First-principles data

crystal	case	functional	remark	ground-state spin multiplicity
gaseous InF	-	ωB97M-V//PBE0-D3(BJ)	-	1
gaseous CoHI(CO)2(NO)	-	ωB97M-V//ωB97X-D3(BJ)	spin-contaminated	1
gaseous Fe(CO)4(PF3)	-	ωB97M-V//PBE0-D3(BJ)	-	1
gaseous W(NH2)2⁻	anion of: diamidotungsten	ωB97M-V//ωB97X-D3(BJ)	-	4
gaseous Ti(NH2)(NMe2)	name: amido(dimethylamido)titanium	ωB97M-V//ωB97X-D3(BJ)	a structure keeps a stray imaginary mode	3
gaseous Ni(PMe3)⁺	cation of: (trimethylphosphine)nickel	ωB97M-V//ωB97X-D3(BJ)	-	2
gaseous TiCl3	-	ωB97M-V//ωB97X-D3(BJ)	-	2
gaseous ReCp(CO)2(thf)	thf: tetrahydrofuran	ωB97M-V//PBE0-D3(BJ)	-	1
gaseous Rh(EtCp)(C2H4)⁻	anion of: (ethylcyclopentadienyl)(ethylene)rhodium	ωB97M-V//ωB97X-D3(BJ)	-	2
gaseous HfCl2(NMe2)⁺	cation of: dichloro(dimethylamido)hafnium	ωB97M-V//ωB97X-D3(BJ)	-	1
gaseous Hf(NMe2)2(OH)⁻	anion of: bis(dimethylamido)(hydroxo)hafnium	ωB97M-V//ωB97X-D3(BJ)	-	1
gaseous InF2	-	ωB97M-V//PBE0-D3(BJ)	-	2
gaseous Si(CH3)2(N(CH3)2)(N(CH2)(CH3))	-	ωB97M-V//ωB97X-D3(BJ)	-	2
gaseous MoSF	name: fluorosulfidomolybdenum	ωB97M-V//ωB97X-D3(BJ)	-	4
gaseous IrCl(PF3)⁺	cation of: chloro(trifluorophosphine)iridium	ωB97M-V//ωB97X-D3(BJ)	-	2
gaseous Cu(O2CH)2⁻	rearranged, anion of: bis(formato)copper	ωB97M-V//ωB97X-D3(BJ)	-	1
gaseous MoF3⁻	anion of: molybdenum trifluoride	ωB97M-V//ωB97X-D3(BJ)	a ground state's spin is unsure	5
gaseous NbF4⁻	anion of: niobium tetrafluoride	ωB97M-V//ωB97X-D3(BJ)	-	1
gaseous CrMe2	name: dimethylchromium	ωB97M-V//ωB97X-D3(BJ)	-	5
gaseous RuCl2(OH)	name: dichloro(hydroxo)ruthenium	ωB97M-V//ωB97X-D3(BJ)	a ground state's spin is unsure	4
gaseous BMe(OH2)	name: aqua(methyl)boron	ωB97M-V//ωB97X-D3(BJ)	-	1
gaseous WSCl	name: chlorosulfidotungsten	ωB97M-V//ωB97X-D3(BJ)	-	4
gaseous TaO(OMe)2⁻	anion of: dimethoxooxotantalum	ωB97M-V//ωB97X-D3(BJ)	-	1
gaseous Mo(NMe2)3	name: tris(dimethylamido)molybdenum	ωB97M-V//ωB97X-D3(BJ)	-	4